Simulation summary

Q: What does r2SCAN-L give for Be$_3$HgS$_4$ in P-43m?
A: The m$_e$* is 0.23 m₀.